According to rev-vdW-DF2, an ordered monolayer of the sulfonic acid C4H10O3S (R-SO3H → RSO3* + H*, R = butyl, H* on a surface anion) on bare monoclinic HfO2(-111) (4.58 molecules per nm², 2 per cell) (remark: this kind of calculation missed its lab check; such changes were mostly too negative) has a work function shift ΔΦ on coating (vacuum-level step, excluding band bending) of -1.13 eV.